- chalcopyrite ZnGeAs<sub>2</sub>: PBE+D3(BJ) (remark: doubtful: the gap is so narrow that the bands may be inverted) direction-averaged hole mass m<sub>h</sub> (harmonic mean) 0.043 m_0; vs experiment: hole mass 0.4 m_e (chalcopyrite)
- cubic BaSrHfTiO<sub>6</sub> (F-43m): PW91 (remark: doubtful) direction-averaged hole mass m<sub>h</sub> (harmonic mean) 1.189 m_0
- hexagonal ordered Ge<sub>1.5</sub>Sn<sub>1.5</sub>N<sub>4</sub> (P-6): rSCAN (remark: doubtful) direction-averaged hole mass m<sub>h</sub> (harmonic mean) 1.961 m_0
- monoclinic Li<sub>2</sub>GaAlO<sub>4</sub> (C2/m): PBEsol direction-averaged hole mass m<sub>h</sub> (harmonic mean) 1.157 m_0
- VFeSb (F-43m): MS2 direction-averaged hole mass m<sub>h</sub> (harmonic mean) 1.055 m_0
- trigonal YScAlN<sub>3</sub> (P3m1): RPBE direction-averaged hole mass m<sub>h</sub> (harmonic mean) 0.427 m_0
- HfP2S6 (Fdd2), -0.5% biaxial strain in the (001) plane: TPSS direction-averaged hole mass m<sub>h</sub> (harmonic mean) 1.618 m_0
- tetragonal KAg<sub>2</sub>PS<sub>4</sub> (I-42m), +3% biaxial strain in the (100) plane: GLLB-SC direction-averaged hole mass m<sub>h</sub> (harmonic mean) 0.714 m_0